4H-SiC (P6₃mc), Mg_Si-Oᵢ, 4H structure, charge state 0, at the carbon site coordinated by 4 Si at 1.88 to 1.90 Å and the silicon site coordinated by 4 C at 1.88 to 1.89 Å; DFT-r2SCAN (remark: such values missed their lab check); initial-state Si 2p core-level binding-energy shift relative to the perfect crystal, averaged over 2 atoms 3.6 Å from the defect center -0.30 eV; initial-state C 1s core-level binding-energy shift relative to the perfect crystal, averaged over 2 atoms 3.7 Å from the defect center 0.22 eV; initial-state shift in Si 2p core-electron binding energy (ΔCEBE) from its perfect-crystal value, for a single atom 3.9 Å from the defect center 0.03 eV; initial-state shift in C 1s core-electron binding energy (ΔCEBE) from its perfect-crystal value, for a single atom 4.2 Å from the defect center 0.33 eV; initial-state shift in C 1s core-electron binding energy (ΔCEBE) from its perfect-crystal value, for a single atom 4.3 Å from the defect center 0.31 eV